MACE-MPA-0 (machine-learned potential) predicts that an atomically thin sheet of tetragonal BiOCl (P4/nmm) (1 ML) (remark: doubtful: it includes the strain energy of another functional's geometry) has a formation energy from the elements of -1.42 eV per atom. DFT (LDA) predicts that Ba2NiO4 (I4/mmm) (remark: doubtful: it includes the strain energy of another functional's geometry) has a formation energy from the elements of -2.25 eV per atom.